{"formula": "amorphous SiO2 bearing 4.1 silicon-bound CH3 groups per square nanometer", "case": "C atom (in C5H8O2; bonded to O and 3 C; C-O 1.42 Å, C-C 1.49 to 1.52 Å) of reacted acetylacetone (enol) (turned into C6H11O2 (with CH3 from the slab, on Si)), coverage 0.69 × 10¹⁴ cm⁻²", "xc": "PBEsol ΔSCF on r²SCAN+rVV10 geometries", "remark": "its lab check passed, but had no case like this; one small patch, and a learned potential made the glass; other products may be lower", "core-level C 1s binding energy (from the vacuum level of the adsorbate-free surface, calibrated to one measured line) [eV]": 291.41}
{"formula": "Ru(0001)-p(2×2)-O (θ = 1/4, hcp sites)", "case": "C atom (bonded to H and 2 C) of intact adsorbed hexafluoroacetylacetone (enol), coverage 0.99 × 10¹⁴ cm⁻²", "xc": "r²SCAN ΔSCF on r²SCAN+rVV10 geometries", "remark": "its lab check passed, but had no case like this", "core-level C 1s binding energy (from the Fermi level, calibrated to one measured line) [eV]": 284.12}
{"formula": "pristine Rh(111)", "case": "C atom (bonded to H and 2 C, and to Rh of the surface; one of 5 alike) of intact adsorbed aniline, coverage 1.01 × 10¹⁴ cm⁻²", "xc": "PBEsol ΔSCF on r²SCAN+rVV10 geometries", "remark": "its lab check passed, but had no case like this", "core-level C 1s binding energy (from the Fermi level, calibrated to one measured line) [eV]": 284.41}
{"formula": "p(2×1)-O/Mo(110) (0.5 ML, threefold hollow)", "case": "C atom (in C2H5Zn; bonded to 3 H and C) of reacted ZnEt2 (split into C2H5Zn (on Mo) and C2H5 (on Mo)), coverage 0.89 × 10¹⁴ cm⁻²", "xc": "PBEsol ΔSCF on r²SCAN+rVV10 geometries", "remark": "its lab check passed, but had no case like this; other products may be lower", "core-level C 1s binding energy (from the Fermi level, calibrated to one measured line) [eV]": 284.25}
{"formula": "OH-terminated amorphous InGaZnO4 (6.9 OH nm⁻²)", "case": "C atom (in C10H14InO4; bonded to H and 2 C; one of 2 alike) of the adsorbed product of the step O-H* + In(acac)3 → O-In(acac)2* + Hacac, coverage 0.86 × 10¹⁴ cm⁻²", "xc": "r²SCAN ΔSCF on r²SCAN+rVV10 geometries", "remark": "its lab check passed, but had no case like this; one small patch, and a learned potential made the glass; the surface is metastable, as it has a lower form; the product may have lower forms", "core-level C 1s binding energy (from the vacuum level of the adsorbate-free surface, calibrated to one measured line) [eV]": 288.83}
{"formula": "a-Si3N4 with 4.3 NH2/nm² and 4.3 NH/nm²", "case": "C atom (bonded to 3 H and C) of intact adsorbed BuNH2, coverage 0.86 × 10¹⁴ cm⁻²", "xc": "PBEsol ΔSCF on r²SCAN+rVV10 geometries", "remark": "its lab check passed, but had no case like this; one small patch, and a learned potential made the glass; the surface is metastable, as it has a lower form; a bond of the surface opens", "core-level C 1s binding energy (from the vacuum level of the adsorbate-free surface, calibrated to one measured line) [eV]": 290.05}
{"formula": "hydroxylated (-111) surface of monoclinic HfO2 with 2.3 terminal and 2.3 bridging OH groups per nm²", "case": "C atom (bonded to F and 2 C, and to Hf of the surface) of intact adsorbed hexafluorobutadiene, coverage 0.76 × 10¹⁴ cm⁻²", "xc": "HSE06 ΔSCF on r²SCAN+rVV10 geometries", "remark": "its lab check passed, but had no case like this; a bond of the surface opens", "core-level C 1s binding energy (from the vacuum level of the adsorbate-free surface, calibrated to one measured line) [eV]": 291.03}
{"formula": "clean RuAl(110) slab", "case": "C atom (bonded to 2 H, N and C; C-N 1.46 Å, C-C 1.52 Å) of intact adsorbed SiH3(NEt2), coverage 1.00 × 10¹⁴ cm⁻²", "xc": "PBEsol ΔSCF on r²SCAN+rVV10 geometries", "remark": "its lab check passed, but had no case like this; at best metastable, as a reacted form is lower", "core-level C 1s binding energy (from the Fermi level, calibrated to one measured line) [eV]": 285.58}
{"formula": "amorphous Al2O3 with 7.2 F per nm²", "case": "C atom (bonded to 3 H, and to Al of the surface) of intact adsorbed AlMe3, coverage 0.90 per nm²", "xc": "HSE06 ΔSCF on r²SCAN+rVV10 geometries", "remark": "its lab check passed, but had no case like this; one small patch, and a learned potential made the glass; the surface is metastable, as it has a lower form; partly dissociated, with a bond stretched by over 18%; at best metastable, as a reacted form is lower; a bond of the surface opens", "core-level C 1s binding energy (from the vacuum level of the adsorbate-free surface, calibrated to one measured line) [eV]": 290.61}
{"formula": "0.25 ML O(fcc)/Ir(111)-(2×2)", "case": "C atom (in C9H15Pt; bonded to 3 H and Pt; 5.4 Å above the adsorbate-free surface's top heavy atom) of the adsorbed product of the step Pt(MeCp)Me3 → C9H15Pt* + H* (Pt(MeCp)Me3 dissociates at a C-H bond of the ring's methyl), coverage 0.98 × 10¹⁴ cm⁻²", "xc": "r²SCAN ΔSCF on r²SCAN+rVV10 geometries", "remark": "its lab check passed, but had no case like this; the product may have lower forms; a charge-transfer final state, so the main line may lie higher", "core-level C 1s binding energy (from the Fermi level, calibrated to one measured line) [eV]": 284.12}
{"formula": "silicon (100) surface in the 2×1 reconstruction with one hydrogen atom bonded to each dimer atom", "case": "C atom (in C4H9O; bonded to 2 H, O and C) of reacted butanal (turned into C4H9O (with H from the slab, on Si)), coverage 0.85 × 10¹⁴ cm⁻²", "xc": "PBEsol ΔSCF on r²SCAN+rVV10 geometries", "remark": "other products may be lower", "core-level C 1s binding energy (from the vacuum level of the adsorbate-free surface, calibrated to one measured line) [eV]": 290.66}